Computed values

AgInBi(110) surface in #216, 7.2 Å thin film / HSE03 / work function 4.37 eV
Ge2Se3 in R-3m, P substituting for Se (6-fold site), 1 in 21 / vdW-DF3-opt2 / density of states within about 0.4 eV of the Fermi level 0.416 states/eV per atom
In3GaAs4 in Pm, P substituting for As (site 4 of 4), 1 in 16 / LDA / calculated gap between filled and empty levels 0.037 eV
Al$_5$BN$_3$As$_3$ in #156, O replacing N ($\mathrm{O_{N}}$) (site 1 of 3), 1 out of 12 / r2SCAN+rVV10 / substitution energy -0.68 eV
ordered Sr$_{0.25}$Ca$_{0.75}$Pd in #123 / r²SCAN / density of states within about 0.4 eV of the Fermi level 0.343 states/eV per atom
CuSn$_2$ in #62 / PET-MAD-S 1.6 (machine-learned potential) / volume 21.4 Å³ per atom
TiW$_7$ in #123 / GGA-PBEsol / density of states within about 0.4 eV of the Fermi level 0.425 states/eV per atom
Li3YAs2 in P-3m1, (11-20) surface, 12.6 Å film / HSE / electron affinity 2.96 eV
PdNiCu$_2$(11$\bar{2}$0) surface in #166, 6.5 Å thin film / EAM (force field) / surface energy 1.74 J/m²
CaLa$_2$ZrO$_6$ in #148 / GGA-PBEsol / bulk modulus 100 GPa
Fr$_3$As in #194, neutral O in an interstitial position ($\mathrm{O_{i}}$), supercell size: 24 atoms, reference: pure elements / r²SCAN / formation energy -1.73 eV
PdAu$_2$Al$_6$(001) surface in #71, 6.3 Å thin film / GGA-PBEsol / surface energy 1.30 J/m²